Calculated properties

* C substituting for O near the a-Al2O3/a-InGa3Zn2O8 interface, within non-crystalline InGa3Zn2O8, 1.0 Å from interface no. 1: HSE06 (remark: one site in one model; shallow levels aren't counted; includes a wider rearrangement of the stack) thermodynamically stable charge state for all Fermi levels in the gap of amorphous InGa3Zn2O8 6 e